ordered YSc$_{1.5}$Ga$_{0.5}$N$_{3}$ in Cm, no. 8 by MACE-MPA-0+D3(BJ) (machine-learned potential) → bulk modulus 168 GPa
GaIn$_{2}$P$_{3}$ in I$\bar{4}$m2, no. 119, -1% biaxial strain parallel to (001) by r²SCAN → energy relative to the unstrained cell 1.671 meV/atom, mean in-plane stress, positive in tension -1.107 GPa
AlB$_{2}$N$_{3}$ in Cmc2$_{1}$, no. 36, at 4 gigapascals by GGA-PBE → mean electron mass 0.88 electron masses
InAuBaAs$_{2}$ in P3m1, no. 156, uniaxial [0001] strain of +1.5% by MACE-MPA-0 (machine-learned potential) (remark: without LO-TO splitting) → top optical phonon 156 cm⁻¹
GeSiCSn in P3m1, no. 156 by r²SCAN → density of states within about 0.2 eV of the Fermi level 0.167 states/eV per atom
hafnium orthosilicate in I4$_{1}$md, no. 109, at 15 gigapascals by LDA → hole mass (harmonic mean over directions) 1.614 m_e
FeMnV$_{2}$ in P4/mmm, no. 123 by SevenNet-l3i5 (machine-learned potential) → energy of formation -0.28 eV per atom
AlB2-type YB2 in P6/mmm, -2% uniaxial strain along [11-20] by PET-MAD-S 1.6 (machine-learned potential) → energy relative to the unstrained cell 4.874 meV/atom, uniaxial stress, positive in tension -6.443 GPa